{"compound": "the hcp Ru(0001) / C2/m CuAl(010) junction", "system": "listed from the bottom up, matched at 11:1 surface cells, strained by up to 2.7%, each crystal's close-packed rows turned from the last one's by 5°", "method": "LAK + Landauer transport", "remark": "the same calculation in r2SCAN missed its lab check on sharp joins of pure metals; an idealized interface; a lower structure may exist", "areal resistance [fΩ m²]": 3.78, "average reflection probability R for electrons incident from the lower Ru side [%]": 88.0, "average electron reflection probability on incidence from the upper CuAl [%]": 67.2, "Landauer conductance divided by cross-sectional area [×10¹⁵ S/m²]": 0.2053}